Calculated properties

reaction Al(iPr-amd)Cl2* → Al(iPr-amd)Cl* + Cl* on Al/Cu-terminated θ-CuAl2(101), iPr-amd: N,N'-diisopropylacetamidinate | rev-vdW-DF2 | aluminum-chlorine distance in the activated complex (bond being broken): 3.15 angstrom | magnitude of the imaginary frequency at the transition state in the rigid-slab approximation: 8 cm⁻¹ | net adsorbate charge at the transition state from Bader analysis: -0.55 e | zero-point energy correction to the forward activation energy: -0.02 eV